First-principles data

## Ni2Si(001) (Pnma) grown on TiAl(101) (P4/mmm)
r2SCAN+rVV10 results
work of separation: 3.98 J/m²
closest atomic contact across the interface: 2.19 Å
work function of Ni2Si minus that of TiAl: 0.32 eV

## Fm-3m ZrB12(110) on P3121 Te(10-10)
r2SCAN+rVV10 with HSE06 band edges results
remark: this method failed a lab check: a barrier's change between two metals on one substrate
electron Schottky barrier: 0.31 eV
hole Schottky barrier: 0.10 eV

## Hf0.8Al0.2O1.16N0.5/GaN
r2SCAN with hybrid band edges results
remark: a learned potential made the glass; this method failed a lab check: barrier for electrons
conduction-edge offset (barrier for electrons): 0.999 eV

## Im-3m Mo(100) on P63/m Nb3S4(10-10)
r2SCAN+rVV10 results
work of separation: 2.61 J/m²
closest atomic contact across the interface: 2.31 Å
work function of Mo minus that of Nb3S4: -1.05 eV

## junction between ZnTe0.8125Se0.1875 and Zn0.5Hg0.5Se, pseudomorphic on CdSe(001)
HSE06 + SOC results
conduction band offset (Zn0.5Hg0.5Se relative to ZnTe0.8125Se0.1875): -1.386 eV
valence band offset (ZnTe0.8125Se0.1875 relative to Zn0.5Hg0.5Se): 0.289 eV
calculated E_g(ZnTe0.8125Se0.1875): 1.746 eV
calculated E_g(Zn0.5Hg0.5Se): 0.649 eV

## Ir(110) (Fm-3m) grown on BAs(110) (F-43m)
r2SCAN+rVV10 results
closest atomic contact across the interface: 2.03 Å
interface dipole barrier: 0.00 eV

## Zn0.7Zr0.3O0.79N0.34/GaN
r2SCAN with hybrid band edges results
remark: a learned potential made the glass
valence-edge offset (barrier for holes): 0.011 eV

## 2D heterostructure arsenene/WSi2N4
HSE06 with r2SCAN's spin-orbit shift results
calculated E_g(WSi2N4): 2.730 eV
calculated E_g(arsenene): 2.117 eV

## YGe on AlGaN2(000-1)
r2SCAN results
interface energy: 1.10 J/m²

## Pnma SrTa2O6(100) on F-43m ZnS(110)
r2SCAN+rVV10 with HSE06 band edges results
valence band offset (SrTa2O6 relative to ZnS): -3.00 eV
conduction band offset (SrTa2O6 relative to ZnS): -1.60 eV

## ZrTe(11-20) (P-6m2)/Y3TaO7(110) (C2221)
r2SCAN+rVV10 with HSE06 band edges results
remark: this method failed a lab check: a barrier's change between two metals on one substrate
electron Schottky barrier: 0.40 eV
hole Schottky barrier: 4.67 eV

## amorphous Ga0.8Sr0.2O1.4 on 4H-SiC
r2SCAN results
remark: a learned potential made the glass
volumetric mass density of the gate dielectric: 4.686 g/cm³
high-frequency dielectric constant of the insulator: 3.175

## film of LaBO3(011) (Pnma) on Ba3P2O8(0001) (R-3m)
r2SCAN+rVV10 with HSE06 band edges results
valence band offset (LaBO3 relative to Ba3P2O8): -0.04 eV
conduction band offset (LaBO3 relative to Ba3P2O8): -0.36 eV

## CuInS2(103) (I-42d) grown on CuAlS2(103) (I-42d)
r2SCAN+rVV10 results
work of separation: 1.94 J/m²
minimum atom–atom separation across the interface: 2.25 Å
interface dipole potential step: -0.58 eV

## film of GeSb2Te4(0001) (R-3m) on CaZnF4(001) (I41/a)
r2SCAN+rVV10 with HSE06 band edges results
valence band offset (GeSb2Te4 relative to CaZnF4): 5.63 eV

## Pnma ZrGe(001) on Pnma YCuS2(101)
r2SCAN+rVV10 results
remark: this method failed a lab check: work of separation
work of separation: 1.39 J/m²

## Ti2N on c-BN(110)
r2SCAN with HSE06 band edges results
remark: this method failed its lab check
electron Schottky barrier: 2.38 eV
hole Schottky barrier: 3.40 eV

## Nb3Ge on AlSb(110)
r2SCAN results
interface energy: 0.83 J/m²

## Ti(0001) contact to ML GeSe
r2SCAN+rVV10 results
remark: the sheet didn't stay whole
work of adhesion W_adh for rigid separation: 4.854 J/m²
interfacial spacing: 2.048 Å
contact work function: 4.591 eV
vacuum level shift on adding the 2D layer: 0.155 eV

## Pm-3m MgPd(110) on R3c BiFeO3(11-20)
r2SCAN+rVV10 with HSE06 band edges results
remark: this method failed a lab check: a barrier's change between two metals on one substrate
electron Schottky barrier: 0.89 eV
hole Schottky barrier: 2.49 eV

## junction between In0.4375Ga0.5625As0.875P0.125 and GaAs, pseudomorphic on GaAs(001)
HSE06 + SOC results
conduction band offset (GaAs relative to In0.4375Ga0.5625As0.875P0.125): 0.277 eV
valence band offset (In0.4375Ga0.5625As0.875P0.125 relative to GaAs): 0.106 eV
calculated E_g(In0.4375Ga0.5625As0.875P0.125): 0.922 eV
calculated E_g(GaAs): 1.304 eV

## Ir(001)/In2O3(11−20) (corundum structure)
r2SCAN+rVV10 results
remark: this method failed a lab check: a work of adhesion's change between two substrates
work of separation: 2.20 J/m²
work of adhesion W_ad (at most 2γ_metal): 2.20 J/m²
contact angle: 112 °

## 2D heterostructure BiOBr/SnSe2
HSE06 with r2SCAN's spin-orbit shift results
calculated E_g(SnSe2): 1.452 eV
calculated E_g(BiOBr): 3.083 eV

## Hf3AlN(001) (Cmcm) grown on GaPO4(10-10) (P3121)
r2SCAN+rVV10 results
closest atomic contact across the interface: 2.15 Å
interface dipole barrier: -0.89 eV